DFT results

compound; symmetry; system; method; CBM depth below vacuum [eV]
GaCuTe2; -; (110) film, ~8 Å thick, outermost Te replaced by S; SCAN; 4.03
(001) monoclinic BeRbI3 surface; C2/m; 12.0 Å thick layer; HISS; 1.42